Compound  Symmetry  System  Method  Remark  Result
wurtzite AlN  P63mc  Hf on Al's site next to Y on Al's site, charge -1, spin 1, about Cs symmetry  DD-PBE0 on HSE06 geometries  -  net unpaired spin on all aluminum atoms combined 0.45 electrons; net unpaired spin on all hafnium atoms combined 0.65 electrons; net unpaired spin on all nitrogen atoms combined 0.54 electrons; net unpaired spin on all yttrium atoms combined 0.36 electrons
corundum (aluminum oxide)  -  Si–Zn complex (Si_{Al}–Zn_{Al}), defect charge -1, electron spin 1/2, point symmetry ~C1  HSE06  this charge is never the stable one  net unpaired spin on all aluminum atoms combined 0.03 electrons; net unpaired spin on all oxygen atoms combined 0.46 electrons; net unpaired spin on all silicon atoms combined 0.51 electrons; net unpaired spin on all zinc atoms combined 0.00 electrons